{"compound": "ordered Cd1.5Hg0.5BeTe3", "space_group": "P3m1, No. 156", "method": "r2SCAN+rVV10", "average volume per atom [Å^3/atom]": 30.5}